DFT results

Hf2TaO2N (space group Amm2, No. 38)
functional: r2SCAN
shear modulus: 158 GPa
Young's modulus: 392 GPa

Co15Ge4Si26 (space group C2/m)
functional: r2SCAN
net moment: 0.00 μB per atom